DFT results

Rh1 Sb3 Zn3 in P3̄, spin polarisation off / r2SCAN+rVV10 / ρ_calc 7.18 g/cm³ / crystal binding energy relative to isolated atoms 2.77 eV/atom / density of states at the Fermi energy 0.352 per eV per atom
O2 Sc1 Sr1 in R3̄m / r²SCAN / magnetization M 0.00 μB/atom
magnesium tetraborate (MgB₄O₇) in Cc / r2SCAN+rVV10 / formation energy per atom -2.66 eV/atom
PdAs2 in Pa-3 / r²SCAN / formation energy per atom -0.34 eV/atom
Au1 Ho1 Pt1 in P6̄2m / r²SCAN / compression modulus 131 GPa
Bi5 O12 V2 in C2 / PBEsol+DMFT at 600 K / proportion of the DMFT states at the poorer bandgap edge belonging to one kind of magnetic ion 42 %
C1 Cs4 I3 in R3̄m / HSE06 / theoretical band gap 3.28 eV
Bi2 Te5 W1 in R3̄m / r2SCAN+rVV10 (remark: the magnetic order is undecided) / magnetization M 0.27 μB/atom